- cubic yttrium oxide, yttrium–oxygen divacancy (V_Y–V_O), charge -2, spin 1/2, on the Y site with 6 O at a mean 2.28 Å, about C1 symmetry, nucleus: Y with 5 O at 2.20 to 2.35 Å, with the most spin: r²SCAN on HSE06 geometries net spin on the atom (in its Voronoi cell) 0.281 electrons
- splitting of Al(CH3)3* into Al(CH3)2* and CH3* on the aluminum-terminated (100) face of RuAl already carrying 14.9 adsorbed fluorine atoms per square nanometer, 1.07 nm² cell: harmonic transition-state theory on r²SCAN+rVV10//rev-vdW-DF2 (remark: the same calculation in rev-vdW-DF2 missed its lab check on clean surfaces' barriers; the surface itself rearranges) log10 of the forward rate constant in s⁻¹ (200 °C) 5.6, log10 of the forward rate constant in s⁻¹ (300 °C) 6.6, log10 of the forward rate constant in s⁻¹ (400 °C) 7.3, log10 of the backward rate constant in s⁻¹ (300 °C, per site at unit coverages) 2.2
- COOH adsorbed on the (111) face of rhodium already covered with 1.9 cyclopentadienyl ligands per square nanometer, 1.57 nm² cell: optB88-vdW//rev-vdW-DF2 (remark: the same calculation in rev-vdW-DF2 missed its lab check on clean surfaces; the clean surface's cell may differ in width) change in adsorption energy from the clean surface (positive if weaker) -0.10 eV
- amorphous InGaZnO4 of low density (5.24 g/cm³), H atom (neighbours In at 1.78 Å (which has 4 O), Zn at 1.88 Å (4 O); nearest O at 2.44 and 2.65 Å) at an O vacancy holding one H (charge 0; as H on metal; the missing O was bonded to 2 In and 2 Zn; nearest metals In at 2.0 Å, Zn at 2.2 Å, Zn at 2.2 Å, In at 2.2 Å and Ga at 2.7 Å): r²SCAN (remark: a learned potential made the glass; it may ionize in a larger cell; this form is never the stable one in HSE06) net s spin on the atom (in its PAW sphere) 0.006 electrons
- interstitial Be in amorphous Ru80P20, relaxed from the largest voids, mean over sites: r²SCAN (remark: a learned potential made the glass) magnetic moment of Be (at rest) 0 μB, distance from Be to its nearest atom (at rest) 2.27 Å
- metal–ferroelectric–metal stack (P4mm PbTiO3 (001) film, IrO2 (110) electrodes with O termination, short-circuited), 11 cation planes thick, ending in TiO2, rutile IrO2 strained to fit the film, abrupt single-domain model: r²SCAN+rVV10 (remark: the same calculation in HSE06 missed its lab check; an electrode reconstructed; a band edge is near the Fermi level in r2SCAN+rVV10, so carriers may spill into the film) electron barrier (interface that the polarization points away from) 1.79 eV, electron barrier (interface that the polarization points toward) 1.33 eV, hole barrier (interface that the polarization points away from) 0.21 eV, hole barrier (interface that the polarization points toward) 0.67 eV
- cubic indium oxide, vacancy-zinc pair (V_In–Zn_In), on the In site with 6 O neighbours at a mean 2.18 Å and the In site with 6 O neighbours at a mean 2.19 Å, net spin 0 μB at charge -2 and 1 μB at charge -3, in a metastable form at charge -2: HSE (remark: one charge is never the lowest (negative U); a lower electronic state was found; the pair isn't bound at some charges; one vibration describes it poorly; from an extrapolated curve; such barriers missed their lab check, and real ones can be far lower) Marcus capture barrier (electron capture at charge -2) 0.71 eV
- amorphous In-Ga-Zn oxide (In:Ga:Zn = 1:3:6), O atom (bonded to 2 Ga and 2 Zn; to 1 Ga and 2 Zn without the defect; 3.59 Å from the defect) at an O vacancy holding one H (charge -1; as H on metal; the missing O was bonded to 4 Zn; nearest metals Zn at 1.6 Å, Zn at 1.8 Å, Zn at 1.8 Å, Zn at 2.3 Å and Zn at 3.1 Å): r²SCAN (remark: such values missed their lab check; a learned potential made the glass; metals trap two of the electrons, and in HSE06 such forms are almost never as stable as charge +1) quadrupole coupling C_Q of ¹⁷O -2.49 MHz, field-gradient asymmetry η 0.60
- periodic bulk crystal of ScF3 in Pm-3m, etch reaction ScF3(s) + 3 CH3SH(g) → Sc(SCH3)3(g) + 3 HF(g): RPBE//r²SCAN+rVV10 (remark: only r2SCAN+rVV10 has a lab check's verdict) overall reaction energy per atom removed 5.53 eV
- amorphous In-Zn oxide (In:Zn = 1:1), In atom (bonded to 6 O at 2.17 to 2.45 Å), defect-free, quenched sample 5: LAK on r²SCAN geometries (remark: such values missed their lab check, which had only other elements; a learned potential made the glass) quadrupole coupling C_Q of ¹¹⁵In -117 MHz
- [Cu(NH2OH)3(H2O)3]²⁺ dissolved in water, octahedral, doublet, ligand bound by 1 O on N and 2 amine N, protonated at O on N ×2 and amine N; ligand, in any protonation state: hydroxylamine: ωB97M-V/SMD//B3LYP-D4 with no outer waters intrinsic atomic orbital charge on Cu 1.35 e, mean intrinsic atomic orbital charge per NH2OH ligand 0.12 e, mean intrinsic atomic orbital charge per water ligand 0.09 e, intrinsic atomic orbital charge on the most positive H 0.438 e, spin population on Cu 0.71
- gaseous HSCH2CH2SH, name: 1,2-ethanedithiol: binary-encounter-Bethe (BEB) theory on G0W0 levels//ωB97X-D3(BJ) (remark: this method missed its lab check) peak total electron-impact ionization cross section 14.2 Å²
- Si (silicon), sodium-platinum pair (Na_i–Pt_Si), charge +1, atom: Na with 9 Si at 2.50 to 2.79 Å and 1 Pt at 2.68 Å, part of the defect: PBEsol ΔSCF on r²SCAN geometries (remark: such values missed their lab check, which had only other elements; the ground state's spin is unsure; one k-point can split like atoms by about 0.3 eV) core-level Na 1s binding-energy shift (relative to interstitial Na at charge +1) -0.37 eV
- GaN (gallium nitride), calcium-arsenic pair (Ca_Ga–As_N), charge 0, spin 1/2, about C3v symmetry, nucleus: Ca with 4 N at 2.19 to 2.50 Å and 1 As at 2.63 Å, part of the defect, 2.63 Å from the atom with the most spin: DD-PBE0 on HSE06 geometries (remark: the isotropic part lacks core polarization) isotropic ⁴³Ca hyperfine coupling a -19.4 MHz, axial ⁴³Ca hyperfine coupling b (A∥ = a + 2b) -5.71 MHz
- gas-phase reaction CrO2Cl2 + H2O2 → CrO2(OOH)Cl + HCl: CCSD(T)//ωB97X-D3(BJ) (remark: the same calculation in ωB97M-V missed its lab check on transition metals' reaction enthalpies) reaction enthalpy at 298 K 5.2 kJ/mol
- HfZrO4 (HZO) in Pc, vacancy-silicon pair (V_O–Si_Hf), polar orthorhombic phase, Hf and Zr in alternate (001) planes, charge -2, at a 3-fold site of O, C1 symmetry: r²SCAN mean distance from Si to 2 O neighbours (for the defect's Si) 1.733 Å, net spin moment 0 μB
- transition state for O diffusion into Ni/Si-terminated NiSi(010), axes b < a < c, the most weakly bound atom of an adsorbed layer of 5.2 O atoms/nm² (3 per cell), with the others left on the surface, between its most stable site up to 2.15 Å deep and that 2.15 to 4.3 Å deep: rev-vdW-DF2 (remark: a whole plane shifted sideways, so it may depend on the slab's size; the saddle leads to a state with a displaced host atom) largest displacement of a host atom (in the cell, from all its O atoms together) 1.12 Å, strain energy of the host lattice (in the cell, from all its O atoms together) 3.47 eV
- zero-bias junction of w-Al0.67Sc0.33N(0001) with Ti-terminated TiN(111) on both sides, 8 cation planes thick, ordered alloy with zigzag chains of the rarer cation, rock-salt TiN strained to fit the film, abrupt single-domain model, with 1/3 N removed and 1/3 O added for each outermost cation at its top interface, polarized away from the top interface: r²SCAN+rVV10 (remark: not checked against measurements) mean out-of-plane polar cation-anion offset in the bulk 0.50 Å
- the aqueous cleavage of the Al-N bond of Al(OH)2(H2O)-NH2 (a cluster model of AlN) by OH⁻, 3 further explicit waters, etchant at 1 mol/L, hydrolysis: LC-ωPBE-D3(BJ)/SMD//B3LYP-D4 (remark: this method missed its lab check; the change with temperature is unreliable; the metal has fewer neighbors than in many solids, so may react far more easily than its film; the metal may hold too few waters; ωB97M-V's barriers on metals are below measured ones) log10 of the Eyring rate per bond in s⁻¹ (80 °C, 1 mol/L of etchant) 11.6
- trigonal Ni2Al3 in P-3m1, vacancy-ruthenium pair (V_Al–Ru_i), vacancy on the 1a Al site, in a hole beside the vacant site: r²SCAN + defect scattering theory (remark: not checked against measurements) residual resistivity in the dilute limit (averaged over directions) 32.9 μΩ cm per at.%, residual resistivity in the dilute limit (along a) 26.9 μΩ cm per at.%, residual resistivity in the dilute limit (along c) 45.0 μΩ cm per at.%
- amorphous oxide of In and Zn in the atomic ratio 2:1, O atom (bonded to 3 In and 1 Zn; 3.81 Å from the defect) at interstitial H (charge -1; as a hydroxyl; nearest metals In at 2.4 Å, In at 2.7 Å, In at 2.7 Å, In at 3.3 Å and In at 3.4 Å): LAK on r²SCAN geometries (remark: such values missed their lab check; a learned potential made the glass; it may ionize in a larger cell; metals trap two of the electrons, and in HSE06 such forms are almost never as stable as charge +1) quadrupole coupling C_Q of ¹⁷O -2.04 MHz
- monoclinic hafnium oxide, oxygen-hydrogen pair (O_i–H_i), net spin 1 μB at charge 0 and 0 μB at charge -1: DD-r²SCAN + one-dimensional multiphonon theory with HSE06 coupling (remark: one charge is never the lowest (negative U); the host also self-traps holes; from an extrapolated curve; near or past the s-wave limit, so it only shows fast capture; such values missed their lab check badly, and real capture can be far faster) direct multiphonon capture cross-section at 300 K (hole capture at charge -1) 7.8e-15 cm²
- gas-phase dissociative ionization e⁻ + TiEt4 → TiEt3 + C2H5⁺ + 2 e⁻: PBE0-D3(BJ)//ωB97X-D3(BJ) (remark: not checked against measurements) thermochemical threshold energy at 0 K 10.62 eV
- gaseous SnH2(OH), name: dihydrido(hydroxo)tin: binary-encounter-Bethe (BEB) theory on Hartree-Fock orbitals with an ωB97M-V threshold (remark: this method missed its lab check) peak total electron-impact ionization cross section 6.44 Å²